formula  case  functional  remark  energy of a triplet state above the singlet [eV]
substrate-free Hf<sub>0.5</sub>Zr<sub>0.5</sub>O<sub>2</sub> film with a thickness of 5 cation layers, cut parallel to the (111) plane of the polar Pca21 crystal  alternating hafnium and zirconium planes, polar along c, oxygen atoms added in peroxide form, 4 for every 45 Å² of each face  r2SCAN+rVV10  not checked against measurements; rough  3.7
free-standing HfO<sub>2</sub> slab (parent phase: tetragonal P42/nmc, orientation: (101), cation layers: 5)  indexing cell 3.6 Å × 3.6 Å × 5.2 Å, HF uptake of 1 per 45 Å² per side  r2SCAN+rVV10  not checked against measurements; rough  5.4
substrate-free ZrO<sub>2</sub> film with a thickness of 6 cation layers, cut parallel to the (001) plane of the polar Pca21 crystal  [001] polar axis, two-sided HF adsorption, 1 per side per 27 Å² cell, sides defined by the as-cut polarization  r2SCAN+rVV10  not checked against measurements; the film left that phase as it relaxed, and what it became depends on the search; rough  4.6
unsupported (110) nanosheet of 3 cation layers taken from cubic rock-salt ZnO (Fm-3m)  without adsorbed species  r2SCAN+rVV10  not checked against measurements; unsure, as the film's gap is nearly or fully closed in r2SCAN+rVV10; only metastable; rough  2.2
freestanding (0001)-oriented film of wurtzite AlN (P63mc, 6 cation layers thick)  2×2 in-plane cell, positive termination decorated with Cl⁻ and negative termination with H⁺, 3 of each per 33 Å²  r2SCAN+rVV10  not checked against measurements; rough  4.6
freestanding Ga<sub>2</sub>O<sub>3</sub> membrane with (001) faces and 6 cation layers, taken from the β polymorph (C2/m)  indexed on a 12.2 × 3.0 × 5.8 Å cell, 2×1 cell, with 1 × (O added as a peroxide) on each face per 37 Å² cell  r2SCAN+rVV10  not checked against measurements; rough  3.1
unsupported (100) nanosheet of 8 cation layers taken from cubic rock-salt MgO (Fm-3m)  2×2 in-plane cell, 1 excess O bonded as peroxide on each of the two surfaces per 35 Å²  r2SCAN+rVV10  not checked against measurements; rough  3.9
a free-standing (001) film of 6 cation layers cut from brookite (Pbca) TiO2  indexed on a 9.2 × 5.4 × 5.1 Å cell, with 2 × (O added as a peroxide) on each face per 50 Å² cell  r2SCAN+rVV10  not checked against measurements; rough  2.5
a free-standing (0001) film of 6 cation layers cut from wurtzite (P63mc) GaN  bare  r2SCAN+rVV10  not checked against measurements; unsure, as the film's gap is nearly or fully closed in r2SCAN+rVV10; rough  0.9